First-principles data

With HSE, we obtain for a Ga dangling bond (backed by three N) with added H near the interface of SiO2 on GaN(1-100) (0.6 Å from interface 1 on the GaN side) (remark: one site in one model; a lower structure may be missing; the passivant doesn't stay bonded at the defect; the defect moves or rebonds away from this site; this method missed its lab check) a (+2/0) charge transition level above the VBM of GaN of 1.82 eV. Calculations on interstitial H near the interface of Al2O3 on GaN(0001) (5.1 Å into the amorphous Al2O3 from interface 1, the Ga face, (0001), of GaN against Al2O3, bonded to 1 O at charge +1, bonded to 1 Al at charge -1) with r²SCAN (remark: one site in one model; one charge is only metastable; includes a wider rearrangement of the stack; the same calculation in HSE06 missed its lab check) yield a (+1/-1) charge transition level above the VBM of GaN of 2.50 eV.